DFT results

bare Ru(0001) facet, reaction AlMe2* → AlMe* + Me* (further dissociation; following AlMe3 → AlMe2* + Me*; the grafted Al is bonded to three Ru of the surface), slab model with a 1.01 nm² lateral cell / RPBE//r2SCAN+rVV10 (remark: not checked against measurements; a higher saddle may lie on the way; a ligand had already left the adsorbed group, unlike in the equation; other bonds change too; the starting fragment isn't quite the equation's; the surface rearranged as it relaxed) / reverse activation barrier Ea(rev): 0.30 eV
isolated slab with 6 metal-atom layers built from bulk ferroelectric Pca21 ZrO2 in the (100) orientation, polar axis c, 1×2 cell, bare, doped with 1 Ti for Zr per 51 Å² cell, dopants in the middle layers / r2SCAN on r2SCAN+rVV10 geometries (remark: not checked against measurements; includes the doped film's leaving its phase) / dopant formation energy with rutile TiO2 as source and monoclinic ZrO2 as sink: -0.301 eV per Ti / doping-induced change in vacuum-level offset (absolute value): 0.06 eV